Computed values

Formula, Symmetry, Theory, Bulk modulus B0 [GPa]
Ga2Pt2NiMnTi2, No. 115, r²SCAN, 155
SnZn2Pt2RhY3, No. 38, r²SCAN, 111
PdIrZr4, No. 65, r²SCAN, 143
AgIr2Mg3Y3, No. 189, r²SCAN, 86
ZrCrSr2O6, No. 87, r2SCAN+U, 173
CrNa2O4, No. 63, r²SCAN, 45
Pd3FeSc4, No. 123, r²SCAN, 100
PtIrMo2, No. 25, r²SCAN, 316
CaFe3N3, P21/m, r²SCAN, 103
Au4ZnIn2Sn3, P3m1, r²SCAN, 80
Ta2TiSi6, No. 21, r²SCAN, 182
Pd3Sc3Ge2Si, No. 189, r²SCAN, 135